Ni<sub>2</sub>W (P6/mmm); AM05; elastic stiffness c13: 137.5 GPa; elastic stiffness c33: 575.7 GPa; elastic stiffness c44: 71.41 GPa; Poisson's ratio (Hill): 0.323; longitudinal wave velocity of the polycrystalline aggregate: 5.569 km/s; aggregate shear-wave velocity V<sub>S</sub>: 2.848 km/s
Ni<sub>5</sub>Pd<sub>4</sub> (I4/mmm); GGA-PBEsol; elastic stiffness c13: 175.0 GPa; elastic stiffness c33: 289.8 GPa; elastic stiffness c44: 115.8 GPa; largest local magnetic moment (spin contribution): 0.789 μ_B; Poisson's ratio (Hill): 0.324; longitudinal wave velocity of the polycrystalline aggregate: 5.512 km/s
Co<sub>3</sub>Pt (I4/mmm); GGA-PBEsol; elastic stiffness c13: 199.4 GPa; elastic stiffness c33: 344.8 GPa; elastic stiffness c44: 157.5 GPa; largest local magnetic moment (spin contribution): 1.770 μ_B; Poisson's ratio (Hill): 0.301; longitudinal wave velocity of the polycrystalline aggregate: 5.459 km/s
LaAg2Zn (R-3m); GGA-PBEsol; elastic stiffness c13: 50.34 GPa; elastic stiffness c33: 82.05 GPa; elastic stiffness c44: 25.35 GPa; Poisson's ratio (Hill): 0.340; longitudinal wave velocity of the polycrystalline aggregate: 3.609 km/s; aggregate shear-wave velocity V<sub>S</sub>: 1.778 km/s